* gaseous CdI2, name: cadmium diiodide: ωB97M-V//ωB97X-D3(BJ) Cd 5s contribution to the orbital occupied by the extra electron at the optimized anion geometry 52 %, I 5p contribution to the orbital occupied by the extra electron at the optimized anion geometry 31 %, fraction of the relaxed anion's excess-electron orbital outside the occupied free-atom shells 14 %, root-mean-square orbital radius r_rms of the excess electron (relaxed anion) 2.5 Å